SnO₂(110) (rutile), hydroxylated, with 4.7 terminal OH/nm² and 4.7 bridging OH/nm², C atom (in C4H12N2Sn; bonded to 3 H and N; one of 4 alike) of the adsorbed product of the step O-H* + O-Sn(NMe2)3* → (O)2Sn(NMe2)2* + HNMe2 (earlier: Sn(NMe2)4 binds at O-H and loses NMe2 as HNMe2), coverage 0.78 per nm² by r2SCAN ΔSCF on r2SCAN+rVV10 geometries (remark: not checked against measurements; the product may have lower forms) => C 1s core-level shift (CLS) referenced to C with 3 H and one N as bonded neighbors in the isolated Sn(NMe2)4 molecule 0.27 eV, initial-state contribution to the C 1s core-level shift relative to C bonded to 3 H and N in gas-phase Sn(NMe2)4 1.03 eV, final-state contribution to the C 1s core-level shift vs. C bonded to 3 H and N in gas-phase Sn(NMe2)4 -0.76 eV